| Crystal | Method | Remark | Result |
|---|---|---|---|
| Al adatom on Al(111), 1.5% biaxial tension | RPBE | not checked against measurements | hopping diffusion barrier in the easiest direction 0.041 eV |
| single Al atom adsorbed on the pristine β-Mo2N(001) surface | r²SCAN+rVV10 | this method missed its lab check on barriers; the slab's magnetism may be an artefact | hopping diffusion barrier in the easiest direction 0.936 eV |
| single Cu adatom on Ta(110) with Pb in a quarter of its top layer | RPBE | not checked against measurements; the added element's arrangement is assumed | hopping diffusion barrier in the easiest direction 0.784 eV; barrier for exchange with a surface atom 0.735 eV |
| one Al adatom on unpassivated Si(100) with buckled Si–Si dimers in a p(2×2) arrangement | HSE06//r²SCAN+rVV10 | the same calculation in r2SCAN+rVV10 missed its lab check on barriers; may depend on the cell and k-mesh | hopping diffusion barrier in the easiest direction 0.188 eV; hopping diffusion barrier in the second easiest direction 0.648 eV |
| adsorbed Cu monomer on W(110) stretched biaxially by 3% | DFT-PBEsol | not checked against measurements | hopping diffusion barrier in the easiest direction 0.357 eV |
| a single Mo adatom on Ru(0001) with Mg in a quarter of its top layer | r²SCAN+rVV10 | not checked against measurements; the slab's magnetism may be an artefact; the added element's arrangement is assumed | hopping diffusion barrier in the easiest direction 2.418 eV; barrier for exchange with a surface atom 2.632 eV |
| single Pt atom adsorbed on Cu(111) | r²SCAN+rVV10 | this method missed its lab check on barriers | hopping diffusion barrier in the easiest direction 0.051 eV |
| single Ru adatom on Co(0001) with W in a quarter of its top layer | r²SCAN+rVV10 | not checked against measurements; functionals disagree on its spin; the added element's arrangement is assumed | hopping diffusion barrier in the easiest direction 0.127 eV |
| Co/GaN(10-10) (single adatom, bare surface) | r²SCAN+rVV10 | this method missed its lab check on barriers; a lower route may have been missed; functionals disagree on its spin | hopping diffusion barrier in the easiest direction 0.449 eV |
| single Ru adatom on Mo(110) with Mg in a quarter of its top layer | r²SCAN+rVV10 | not checked against measurements; the added element's arrangement is assumed | hopping diffusion barrier in the easiest direction 1.736 eV; barrier for exchange with a surface atom 1.707 eV |
| single Ru adatom on bare CoSi2(111), ending in a Si-Co-Si trilayer | rev-vdW-DF2 | the same calculation in r2SCAN+rVV10 missed its lab check on barriers; functionals disagree on its spin | hopping diffusion barrier in the easiest direction 2.302 eV |
| single rhodium adatom on the clean (001) face of tetragonal W2N isostructural with β-Mo2N | rev-vdW-DF2 | the same calculation in r2SCAN+rVV10 missed its lab check on barriers; the surface is metastable, as it has a lower form | hopping diffusion barrier in the easiest direction 1.193 eV; hopping diffusion barrier in the second easiest direction 1.256 eV |
| single Rh adatom on Rh(111) under 3% biaxial compressive strain | RPBE | not checked against measurements | hopping diffusion barrier in the easiest direction 0.144 eV |
| single F atom adsorbed on Pd(111) | r²SCAN+rVV10 | this method missed its lab check on barriers; the slab's magnetism may be an artefact | hopping diffusion barrier in the easiest direction 0.179 eV |
| single H atom adsorbed on Ir(111) | RPBE | the same calculation in r2SCAN+rVV10 missed its lab check on barriers | hopping diffusion barrier in the easiest direction 0.162 eV |
| a single Zn adatom on bare monoclinic ZrO2(-111) | r²SCAN+rVV10 | this method missed its lab check on barriers | hopping diffusion barrier in the easiest direction 0.264 eV; hopping diffusion barrier in the second easiest direction 0.290 eV |
| single adatom of Si on a one-layer-thick MoS2 sheet | rev-vdW-DF2 | the same calculation in r2SCAN+rVV10 missed its lab check on barriers; the search for paths was incomplete; a saddle lies slightly off the traced path; assumes that the spin changes freely along the path; functionals disagree on its spin | hopping diffusion barrier in the easiest direction 0.203 eV |
| single Ni atom adsorbed on Ag(111) | DFT-PBEsol | the same calculation in r2SCAN+rVV10 missed its lab check on barriers | hopping diffusion barrier in the easiest direction 0.075 eV |
| Si/AlN(10-10) (single adatom, bare surface) | DFT-PBEsol | the same calculation in r2SCAN+rVV10 missed its lab check on barriers | hopping diffusion barrier in the easiest direction 0.221 eV; hopping diffusion barrier in the second easiest direction 2.014 eV |
| a single W adatom on bare TiN(100) | RPBE | the same calculation in r2SCAN+rVV10 missed its lab check on barriers; the program warned about an electronic state | hopping diffusion barrier in the easiest direction 0.589 eV |
| single Co atom adsorbed on Nb(110) | RPBE | the same calculation in r2SCAN+rVV10 missed its lab check on barriers; functionals disagree on its spin | hopping diffusion barrier in the easiest direction 0.386 eV |
| a single Cu adatom on monolayer MoSe2 | DFT-PBEsol | the same calculation in r2SCAN+rVV10 missed its lab check on barriers | hopping diffusion barrier in the easiest direction 0.326 eV |
| isolated Cu adatom on graphene | r²SCAN+rVV10 | this method missed its lab check on barriers | hopping diffusion barrier in the easiest direction 0.004 eV |
| a single Cu adatom on θ-TaN(0001), with a full layer of NH in the places of the next N | r²SCAN+rVV10 | this method missed its lab check on barriers; the program warned about an electronic state; the slab's magnetism may be an artefact; an idealized termination | hopping diffusion barrier in the easiest direction 0.464 eV |